Computed values

Compound; System; Theory; Remark; Result
amorphous Al40O60; O-site vacancy, average over sites; HSE06 hybrid DFT; "this method failed its lab check; a learned potential made the glass; often metastable"; "(0/-) charge transition level above the VBM 5.71 eV; (0/-) charge transition level below the CBM -0.25 eV"
amorphous Ge36Te42Se22; -; r²SCAN+rVV10; "a learned potential made the glass; this method failed its lab check; its conductivities tend to be low"; "Allen–Feldman (AF) thermal conductivity at T = 300 K 0.135 W/mK; α(300 K) 0.108 mm²/s"
amorphous 60SnO2·24MgO·16GeO2; -; r²SCAN+rVV10; a learned potential made the glass; "vibrational specific heat (harmonic, T = 500 K) 0.521 J g⁻¹ K⁻¹; vibrational specific heat (harmonic, T = 600 K) 0.540 J g⁻¹ K⁻¹"
amorphous LaAlO3; interstitial O, mean over sites, Fermi level at the valence band's top, against O2 molecules; r2SCAN meta-GGA; "the same calculation in HSE06 failed its lab check; a learned potential made the glass"; "defect formation energy E_f in the +1 charge state -0.03 eV; defect formation energy E_f in the 0 charge state 0.19 eV; defect formation energy E_f in the -1 charge state 1.58 eV; defect formation energy E_f in the -2 charge state 2.39 eV"
amorphous As5Ge5Si5Te85; -; r²SCAN+D3; a learned potential made the glass; formation energy per atom (ΔE_f) 0.090 eV/atom
amorphous 29.1Ta2O5·39.7TiO2·27.8SiO2·3.3La2O3; -; r²SCAN+rVV10; a learned potential made the glass; "dielectric constant (electronic part) 4.09; static dielectric constant ε_0 17.6"
amorphous Sr20Ti20O60; O-site vacancy; HSE06 hybrid DFT; "this method missed its lab check; a learned potential made the glass"; standard deviation over sites of the vertical charge transition level above the VBM, charge +1 to +2 0.17 eV
amorphous Ge13P10Te37S40; -; r²SCAN+rVV10; "a learned potential made the glass; the alloy has partly unmixed"; static dielectric constant ε_0 14.5
amorphous Ni45P23Si18Cu14; -; r2SCAN meta-GGA; "a learned potential made the glass; this method failed its lab check"; total thermal conductivity λ at T = 600 K 8.68 W/mK
amorphous Hf16.67Si16.67O66.67; Ni at an interstitial site; HSE06 hybrid DFT; "this method failed its lab check; a learned potential made the glass; the carrier often lies away from the defect"; standard deviation over sites of the +3/+2 transition level above the valence band edge 0.32 eV
amorphous 76.5ZrO2·23.5La2O3; -; r2SCAN meta-GGA; a learned potential made the glass; static dielectric constant ε_0 23.138
amorphous In67Zn33 oxide; -; r²SCAN with HSE06's shift; a learned potential made the glass; index of refraction at 633 nm 2.158